DFT results

NiRuTa2 (P4/mmm)
functional: r2SCAN
average DOS within approximately ±0.2 eV of the Fermi level: 0.802 states/eV per atom
average Fermi velocity: 5.013 10⁵ m/s

CsLiZnF6 (P312), on the lattice of CsLiHgF6
functional: r²SCAN+D3(BJ)-ATM
average DOS within approximately ±0.2 eV of the Fermi level: 1.189 states/eV per atom

PdPtSe4 (C2/m), under biaxial strain of -0.75% in the (100) plane
functional: HSE06+D3(BJ)
average DOS within approximately ±0.2 eV of the Fermi level: 0.216 states/eV per atom
strain energy per atom: 1.358 meV atom⁻¹
mean in-plane stress σ∥ (positive = tensile): -1.576 GPa

Pd4Rh2La (I4/mmm)
functional: r²SCAN+SOC
average DOS within approximately ±0.2 eV of the Fermi level: 0.928 states/eV per atom

CuMgBa (P4/nmm), at the lattice parameters of BaMgAu
functional: HSE06
average DOS within approximately ±0.2 eV of the Fermi level: 0.753 states/eV per atom

AlRu4Ti5 (P4/mmm)
functional: HSE06
average DOS within approximately ±0.2 eV of the Fermi level: 0.396 states/eV per atom

GeB (Iba2), at the lattice parameters of GeC
functional: HSE06
average DOS within approximately ±0.2 eV of the Fermi level: 0.220 states/eV per atom

CdInIr2 (P4/mmm)
functional: r2SCAN
average DOS within approximately ±0.2 eV of the Fermi level: 0.267 states/eV per atom
average Fermi velocity: 8.702 10⁵ m/s

OsSi2 (Fm-3m), at the lattice parameters of FeSi2
functional: SCAN
average DOS within approximately ±0.2 eV of the Fermi level: 0.528 states/eV per atom
average Fermi velocity: 7.443 10⁵ m/s

Al2CuCo (Cmme)
functional: r2SCAN
average DOS within approximately ±0.2 eV of the Fermi level: 0.104 states/eV per atom

W (Pm-3n)
functional: r2SCAN
remark: doubtful
average DOS within approximately ±0.2 eV of the Fermi level: 0.285 states/eV per atom

Cu2MoZr3 (P4/mmm)
functional: TPSS
average DOS within approximately ±0.2 eV of the Fermi level: 1.103 states/eV per atom

MoNi2 (Fd-3m), on the lattice of NbNi2
functional: PBEsol
average DOS within approximately ±0.2 eV of the Fermi level: 1.448 states/eV per atom
spin polarization around the Fermi energy: -0.33 %
highest spin moment of any atom: 0.058 μ_B

MoW2Ta (Imm2)
functional: HSEsol
average DOS within approximately ±0.2 eV of the Fermi level: 0.294 states/eV per atom
average Fermi velocity: 9.132 10⁵ m/s

Cu2LiY3 (P4/mmm)
functional: HSE12
average DOS within approximately ±0.2 eV of the Fermi level: 0.476 states/eV per atom

Al7AuLa2 (P-4m2), at the lattice parameters of Sr2AuAl7
functional: PBEsol
remark: doubtful
average DOS within approximately ±0.2 eV of the Fermi level: 0.331 states/eV per atom

LaYAuZn (F-43m)
functional: r2SCAN
average DOS within approximately ±0.2 eV of the Fermi level: 0.654 states/eV per atom
average Fermi velocity: 4.896 10⁵ m/s

Rh (P63/mmc)
functional: r2SCAN
average DOS within approximately ±0.2 eV of the Fermi level: 1.413 states/eV per atom
Hill shear modulus: 142.8 GPa
Young's modulus (Voigt–Reuss–Hill average): 366.6 GPa
energy relative to the face-centred cubic (fcc) structure: 22.10 meV atom⁻¹
ν (Hill average): 0.284
polycrystalline P-wave velocity: 6.179 km s⁻¹
lab value: Rh (Fm-3m): shear modulus = 149.9 GPa, longitudinal speed of sound = 6190 m/s; Rh (fcc, Fm-3m): Young's modulus = 378 GPa (293 K, dynamic), Poisson's ratio = 0.26 (293 K)

PbMn3 (P63/mmc)
functional: rev-vdW-DF2
average DOS within approximately ±0.2 eV of the Fermi level: 1.047 states/eV per atom
spin polarization around the Fermi energy: -43.74 %
highest spin moment of any atom: 3.450 μ_B

full-Heusler AlCo2Mn, under biaxial strain of +2.4% in the (111) plane
functional: r²SCAN+rVV10
average DOS within approximately ±0.2 eV of the Fermi level: 0.654 states/eV per atom
average Fermi velocity: 1.900 10⁵ m/s
spin polarization around the Fermi energy: 13.08 %
highest spin moment of any atom: 2.980 μ_B
strain energy per atom: 18.61 meV atom⁻¹
mean in-plane stress σ∥ (positive = tensile): 10.26 GPa

1T-VS2
functional: PBEsol+SOC
average DOS within approximately ±0.2 eV of the Fermi level: 0.620 states/eV per atom
highest spin moment of any atom: 0.539 μ_B
max. abs. orbital moment on a single atom: 0.006 μ_B

PdTiZr (P4/nmm)
functional: r²SCAN+SOC
average DOS within approximately ±0.2 eV of the Fermi level: 0.802 states/eV per atom

NbTaMo2C4 (Pmm2), at the lattice parameters of Ti2TaNbC4
functional: vdW-DF3-opt1
average DOS within approximately ±0.2 eV of the Fermi level: 0.446 states/eV per atom

MnPd2Pb (Fm-3m)
functional: LDA
average DOS within approximately ±0.2 eV of the Fermi level: 0.569 states/eV per atom
average Fermi velocity: 5.448 10⁵ m/s
spin polarization around the Fermi energy: -6.20 %
highest spin moment of any atom: 3.892 μ_B